| Compound | Symmetry | Method | Result |
|---|---|---|---|
| B₂K₃O₆Sm | #62 | DFT (r2SCAN) | VB1–VB2 splitting 0.00 eV |
| AgAs₂O₈Sr₂ | #12 | hybrid DFT (HSE06) | computed Eg^dir 2.36 eV |
| AsBaFeO | #129 | DFT (r2SCAN) | magnitude of the O quadrupole coupling constant 0.600 MHz; highest nuclear quadrupole resonance frequency of oxygen 0.180 MHz |
| ZrNbB4 | P6/mmm | DFT (r2SCAN) | bare conduction-electron plasma energy Ep 7.01 eV; lowest bare plasma energy over all polarisations 6.58 eV; position of the lowest plasmon resonance 22.01 eV; plasmonic figure of merit −ε′/ε″ at 633 nm 0.53; solar absorptivity of the opaque material 36 %; visible transmittance T_vis at a film thickness of 10 nm 32 % |
| LiTmSn | P63mc | DFT (r2SCAN) | shortest Li–Sn bond length 2.68 angstrom; shortest Li–Tm bond length 3.07 angstrom |
| CuIrTi₂ | #123 | DFT (r2SCAN) | mean ε2 over 800–2500 nm (interband only, no Drude term) 39 |
| Gd₃O₈Re | #14 | DFT (r2SCAN) | average Gd Bader charge 2.19 e; average Re Bader charge 3.11 e; average O Bader charge -1.21 e |
| Au₂GaLa₈ | #12 | DFT (r2SCAN) | hyperbolic spectral bandwidth Δ(ħω) 0.00 eV; mean ε2 over 800–2500 nm (interband only, no Drude term) 52 |
| GaSbY₄ | #15 | DFT (r2SCAN) | electron occupation of the 4d subshell per yttrium atom 2.0; occupied Y 4d band centre relative to EF -1.57 eV; electron occupation of the 4s subshell per gallium atom 1.1; occupied Ga 4s band centre relative to EF -6.29 eV; electron occupation of the 4p subshell per gallium atom 2.5; occupied Ga 4p band centre relative to EF -1.73 eV |
| Ca₄In₅La | #123 | DFT (r2SCAN) | electronic density of states at the Fermi level N(EF) 0.49 per eV per atom |
| TmZn₂ | #74 | DFT (r2SCAN) | interband imaginary permittivity ε″ at 3 eV 8.1; interband imaginary permittivity ε″ at 5 eV 9.0 |
| Cl₅Gd₄N | #12 | DFT (r2SCAN) | shortest Gd–N bond length 2.36 angstrom; shortest Gd–Cl bond length 2.74 angstrom |